{"formula": "InS (indium sulfide)", "case": "2D sheet", "xc": "PET-OMat-S+D3(BJ) (machine-learned potential)", "formation energy per atom [eV per atom]": -0.5}
{"formula": "tetragonal ordered Mo₀.₅W₀.₅GeSi", "sg": "P4mm", "case": "1 + 1 superlattice", "xc": "DFT (PBE)", "remark": "doubtful: it includes the strain energy of another functional's geometry", "formation energy per atom [eV per atom]": -0.2}
{"formula": "CdZnTe2", "sg": "P3m1", "xc": "DFT (PBEsol)", "formation energy per atom [eV per atom]": -0.4}
{"formula": "orthorhombic Sn₂Si₂CGe₃", "sg": "Pmm2", "xc": "r2SCAN meta-GGA", "formation energy per atom [eV per atom]": 0.3}
{"formula": "ZrSeTe", "case": "2D sheet", "xc": "PET-MAD-S 1.6 (machine-learned potential)", "remark": "doubtful: it includes the strain energy of another functional's geometry", "formation energy per atom [eV per atom]": -1.3}
{"formula": "Li2Mg2BiAs", "sg": "P21/m", "case": "4 + 4 superlattice", "xc": "PET-OMat-S (machine-learned potential)", "formation energy per atom [eV per atom]": -0.5}
{"formula": "WGeSi", "sg": "I4mm", "xc": "DFT-LDA", "formation energy per atom [eV per atom]": -0.2}
{"formula": "ZrS₂ (zirconium sulfide)", "case": "2D sheet", "xc": "SevenNet-0+D3(BJ) (machine-learned potential)", "formation energy per atom [eV per atom]": -1.5}